{"compound": "K2NiF4-type rubidium tetrafluorozincate", "method": "r2SCAN", "ΔHf [eV/atom]": -2.86}
{"compound": "CdZn3S3Se", "space_group": "R3m, rhombohedral", "method": "SOGGA", "ΔHf [eV/atom]": -0.67}